When the 180° domain wall on (010) in polar orthorhombic (Pca21) Hf0.5Zr0.5O2 (with the tetragonal pattern kept and the polar layers shifted by half a cell, cations ordered in planes that alternate along b) is calculated with r²SCAN+rVV10, the mean Zr bond length in the bulk-like region of a domain is 2.160 Å, the mean Hf bond length in the bulk-like region of a domain is 2.144 Å, the mean Zr bond length at the domain wall is 2.169 Å, the mean Hf bond length at the domain wall is 2.226 Å, the ⟨d(Hf)⟩, saddle point of wall motion is 2.155 Å and the ⟨d(Zr)⟩, saddle point of wall motion is 2.198 Å.
When the 180° (010) wall between ferroelectric domains of Pca21 orthorhombic Zr$_{0.911}$Si$_{0.089}$O$_2$ (tetragonal distortion pattern reversed across the wall, polar layers aligned, Pbca-like at the wall, single random configuration of 168 sites) is calculated with r²SCAN+rVV10, the mean Zr bond length in the bulk-like region of a domain is 2.213 Å, the mean Si bond length in the bulk-like region of a domain is 1.733 Å and the mean Zr bond length at the domain wall is 2.234 Å.
When the 180° domain wall on (100) in polar orthorhombic (Pca21) ZrO2 (with the tetragonal pattern kept and the polar layers shifted by half a cell, at -1% biaxial strain across the polar axis) is calculated with r²SCAN+rVV10, the mean Zr bond length in the bulk-like region of a domain is 2.151 Å, the mean Zr bond length at the domain wall is 2.198 Å and the ⟨d(Zr)⟩, saddle point of wall motion is 2.193 Å.
We ran r²SCAN+rVV10 on the 180° domain wall on (110) in polar orthorhombic (Pca21) Hf0.75Zr0.25O2 (a twin that exchanges a and b, by the operation (b,a,-c), cations ordered with one Zr in each 12-atom cell) and found that its mean Zr bond length in the bulk-like region of a domain is 2.159 Å, its mean Hf bond length in the bulk-like region of a domain is 2.144 Å, its mean Zr bond length at the domain wall is 2.156 Å, its mean Hf bond length at the domain wall is 2.151 Å, its ⟨d(Hf)⟩, saddle point of wall motion is 2.165 Å and its ⟨d(Zr)⟩, saddle point of wall motion is 2.223 Å.
When the 180° domain wall on (010) in polar orthorhombic (Pca21) Zr0.986Si0.014O2 (with the tetragonal pattern kept and the polar layers in register, one random arrangement of 216 sites) is calculated with r²SCAN+rVV10, the mean Zr bond length in the bulk-like region of a domain is 2.161 Å, the mean Si bond length in the bulk-like region of a domain is 1.779 Å and the mean Zr bond length at the domain wall is 2.196 Å.
We ran r²SCAN+rVV10 on the 180° (110) wall between ferroelectric domains of Pca21 orthorhombic Zr$_{0.75}$Hf$_{0.25}$O$_2$ (with the tetragonal pattern kept and the polar layers in register, cations ordered with one Hf in each 12-atom cell) and found that its mean Zr bond length in the bulk-like region of a domain is 2.160 Å, its mean Hf bond length in the bulk-like region of a domain is 2.144 Å, its mean Zr bond length at the domain wall is 2.178 Å, its mean Hf bond length at the domain wall is 2.211 Å, its ⟨d(Hf)⟩, saddle point of wall motion is 2.196 Å and its ⟨d(Zr)⟩, saddle point of wall motion is 2.216 Å.